Simulation summary

TPSS run on wurtzite CdTe (P63mc) finished: energy of formation = -0.4 eV/atom; vs observed: CdTe (F-43m): formation enthalpy = -102.6 kJ/mol (298 K)
GGA-PBE run on TiMoCoAl (Pmmm), +3% biaxial strain in the (010) plane finished: density of states within about 0.2 eV of the Fermi level = 1.158 states/eV per atom, mean Fermi velocity = 2.875 10⁵ m/s, energy relative to the unstrained cell = 20.20 meV/atom, mean in-plane stress, positive in tension = 7.379 GPa